At the vdW-DF-cx level, Zr3N2 [R-3m, No. 166] (at 3 GPa) shows a mean atomic volume of 14.1 A^3/atom. At the LDA level, Ba2RuAlO6 [Fm-3m, No. 225] (+3% shear strain between [110] and [001]) (remark: not the ground state) shows a magnetic moment of 0.22 Bohr magnetons per atom. According to rSCAN, RbAgZnSe2 [Cmme, No. 67] (remark: doubtful: it includes the strain energy of another functional's geometry) has an E_f of -0.82 eV atom⁻¹. At the GFN1-xTB (tight binding) level, Ga4P2AsSb [P-42m] shows a mean atomic volume of 24.3 A^3/atom.